First-principles data

orthorhombic C6H7BrN2O2 (space group Fdd2, no. 43) / r2SCAN+rVV10 / electron effective mass along c 3.1 m_e / electron effective mass along [010] 15 m_e
Ba2CoTaO6 (space group Immm) / r2SCAN+U / mass density 7.66 g/cm³